With r2SCAN, we obtain for an O atom (bonded to 3 Ga; 3.14 Å from the defect) at an O vacancy (charge +2; the missing O was bonded to 1 In and 3 Ga; nearest metals In at 2.0 Å, Ga at 2.2 Å, Ga at 2.4 Å, Ga at 2.8 Å and Ga at 3.3 Å) in amorphous In-Ga oxide (In:Ga = 1:5) (remark: not checked against measurements; a learned potential made the glass; includes a lasting rearrangement of the glass; without the cell's charged background, about 0.2 eV higher per unit of positive charge; with the core hole its sign may differ) an initial-state O 1s binding-energy shift (relative to its element's mean in the defect-free film) of 0.30 eV and an initial-state O 1s binding-energy shift (relative to the same atom without the defect) of -0.04 eV.